DFT results

HSE06 predicts that a sulfur–fluorine defect pair (S_{Si}–F_{i}) in Si (charge 0, spin 1/2, about Cs symmetry, nucleus: Si with 1 S at 2.31 Å and 3 Si at 2.33 to 2.36 Å, with the most spin, mean of 2 alike) (remark: probably depends on the cell's size; sensitive to the k-mesh; the isotropic part lacks core polarization) has a principal ²⁹Si hyperfine value (smallest in size) of -1.35 MHz, a principal ²⁹Si hyperfine value (middle in size) of -1.47 MHz and a principal ²⁹Si hyperfine value (largest in size) of -20.6 MHz.

HSE06 gives Ga on Si's site in 3C-SiC (space group F-43m) (3C polytype, charge 0, spin 1/2, about C3v symmetry, nucleus: Si with 4 C at 1.88 to 1.89 Å, 3.47 Å from the atom with the most spin, mean of 3 alike) (remark: the isotropic part lacks core polarization) a principal ²⁹Si hyperfine value (smallest in size) of 6.12 MHz, a principal ²⁹Si hyperfine value (middle in size) of 6.44 MHz and a principal ²⁹Si hyperfine value (largest in size) of 6.71 MHz.